| Compound | Space group | Theory | Energy of formation [eV/atom] |
|---|---|---|---|
| Sc2TiIr5B2 | P4/mbm, tetragonal | DFT (r2SCAN) | -0.97 |
| Li2SnTeO6 | Pnn2, orthorhombic | hybrid DFT (HSE06) | -1.61 |